symmetrical tilt grain boundary (10-11)[1-210] in hcp ruthenium by r2SCAN (remark: not checked against measurements) => work of separation 5.73 J/m²
amorphous Si3N4 with 4.3 NH2 and 4.3 NH per nm², reaction Ru(chd)(CO)3 → Ru(chd)(CO)2* + CO (Ru(chd)(CO)3 = tricarbonyl(1,3-cyclohexadiene)ruthenium) at a full inhibitor layer of acetic acid (bound by AcOH + NH2* → C2H3O2* + NH3; 4.3 per nm²), less one molecule per cell,, 1.16 nm² cell by ωB97M-V//r2SCAN+rVV10 (remark: not checked against measurements; its edge-sharing tetrahedra may be unusually reactive; one patch of a glass that a learned potential made; the slab has a lower form) => reaction energy (from the separated reactants to the adsorbed products) 0.03 eV, reaction energy (from the separated reactants to the separated products) 0.37 eV